Computed values

A neutral Te-on-Sb antisite in a sheet of Sb$_2$Te$_3$ (35 atoms per supercell) was studied in DFT-PBE, where its work function equals 4.19 eV. Within DFT-PBE, a (001)-oriented rock-salt HfN surface (thickness t = 11.3 Å) is found to have a work function of 2.30 eV. When HfN (Fm-3m) is measured, the work function is 3.7 eV. Within DFT-PBEsol, a (001)-oriented Co$_2$GeSi surface (space group P2$_1$, monoclinic) (thickness t = 13.7 Å) is found to have a work function of 4.57 eV. a (10-10)-oriented Ni$_2$CoSi$_6$ surface (space group P-3m1, trigonal) (thickness t = 6.5 Å) was studied in DFT-PBE, where its work function equals 4.79 eV. Within DFT (LDA), a (100)-oriented Ni$_2$LaP$_2$ surface (space group I4/mmm, tetragonal) (thickness t = 6.0 Å) is found to have a work function of 4.02 eV. Within DFT-PBEsol, a (010)-oriented Zr$_4$CN$_3$ surface (space group C2/m, monoclinic) (thickness t = 8.1 Å) is found to have a work function of 2.86 eV. The (001) surface of WMoC (space group P21/c) (12.1 Å film) was studied in DFT-PBEsol, where its work function equals 4.29 eV. Within DFT-r2SCAN, a (11-20)-oriented CoNaOTe surface (space group R3m, rhombohedral) (thickness t = 6.5 Å) (remark: doubtful: the cells may differ in a second way, such as a distortion that only some of them made, so their differences needn't come from the stated change) is found to have a work function of 4.06 eV.